Calculated properties

PET-MAD-S 1.6+D3(BJ) (machine-learned potential) gives KCaI2Br (P1) (+2% biaxial strain in the (001) plane) a volume of 42 Å3/atom.
r2SCAN predicts that PtCaAs₂O₈ (C2/m) (+2% biaxial strain in the (001) plane) has a volume of 13 Å3/atom.
PBEsol predicts that the titanium vanadium molybdenum oxide TiV₂MoO₆ (R3) has a volume of 10 Å3/atom.
PBEsol gives the Mn-Co-Ni compound MnCo₅Ni₂ (I4/mmm) a volume of 11 Å3/atom.